Within transition-state theory with Eckart tunneling on r²SCAN-D4//ωB97X-D3(BJ), the gas-phase ligand exchange Ru(CH3)Cp(CO)2 + BH3 → RuHCp(CO)2 + BH2CH3 (remark: not checked against measurements) is found to have a log10 k at 100 °C (high-pressure limit, k in cm³ molecule⁻¹ s⁻¹) of -24.4, a log10 k at 200 °C (high-pressure limit, k in cm³ molecule⁻¹ s⁻¹) of -22.1, a log10 k at 300 °C (high-pressure limit, k in cm³ molecule⁻¹ s⁻¹) of -20.6 and a log10 k at 400 °C (high-pressure limit, k in cm³ molecule⁻¹ s⁻¹) of -19.5. Within r²SCAN+rVV10, the reaction O-H* + Hf(NMe2)4 → O-Hf(NMe2)3* + HNMe2 (Hf(NMe2)4 = tetrakis(dimethylamido)hafnium) at a full inhibitor layer of butanal (bound by butanal + H* → C4H9O*; 3.0 per nm²), less one molecule per cell, on hydroxylated monoclinic ZrO2(-111), with 4.5 bridging OH per nm² (1.33 nm² cell) (remark: an unconfirmed saddle) is found to have a reacting H···N separation at the transition state of 1.37 angstrom, a reacting Hf···O separation at the transition state of 2.21 angstrom, a reacting O···H separation at the transition state of 1.15 angstrom and a reacting Hf···N separation at the transition state of 2.21 angstrom. A Cl atom (bonded to Ga of the surface) of reacted SiH2Cl2 (split into ClH2Si (on Ga and N) and Cl (on Ga)) on bare (10$\bar{1}$0) face of GaN (coverage 1.01 per nm²) was studied in r²SCAN+rVV10 (remark: other products may be lower), where its bond length between adsorbate Cl and surface Ga equals 2.20 angstrom and its z − z(top heavy atom of the adsorbate-free surface) equals 2.1 angstrom. one Se atom on defective freestanding ML h-BN (single V_N) (the relaxed defect's two sides differ, and one is called the upper) was studied in transition-state theory on r²SCAN+rVV10 (remark: not checked against measurements; only between two bound sites, not for getting free; leaving the opening costs more; rough, by a factor of ten or more; no tunnelling), where its log10 of the rate of crossing the barrier through the sheet in s⁻¹ (from where it lands from above, 25 °C) equals -44.4, its log10 of the prefactor for crossing the barrier through the sheet in s⁻¹ (from where it lands from above, 25 °C) equals 12.1, its log10 of the rate of crossing the barrier through the sheet in s⁻¹ (from where it lands from above, 400 °C) equals -12.8 and its log10 of the prefactor for crossing the barrier through the sheet in s⁻¹ (from where it lands from above, 400 °C) equals 12.2.